Calculations on ScMo2Fe9 in R-3m, No. 166 with r²SCAN yield a mean Sc Bader volume of 10.7 Å3, a mean Mo Bader volume of 16.3 Å3 and a mean Fe Bader volume of 12.8 Å3.
Calculations on GdIBr in Pm, No. 6 with r2SCAN+rVV10 yield a net spin moment of 0.00 Bohr magnetons per atom.
With r²SCAN, we obtain for MgAg3 in P6_3/mmc, No. 194 a density of states at the Fermi level of 0.24 per eV per atom.
With r²SCAN, we obtain for Y2Au15In2 in R-3m, No. 166 a CIELAB lightness L* of 82, a CIELAB a* of 1, a CIELAB yellow-blue coordinate b* of 10 and a chroma C* of 10.